| Formula | Method | Atomic volume [Å³/atom] |
|---|---|---|
| β-GaAlO3 | DFT (PBEsol) | 10 |